Calculated properties

BaRhGa2 (space group Cmcm) | r²SCAN | V/N: 23.1 Å^3/atom
Ta2NiGa3 (space group P63/mmc) | r²SCAN | V/N: 14.4 Å^3/atom
BaNi2As4 (space group Immm) | r²SCAN | V/N: 21.1 Å^3/atom
KGdMnTe3 (space group Cmcm) | r²SCAN+rVV10 | V/N: 33.3 Å^3/atom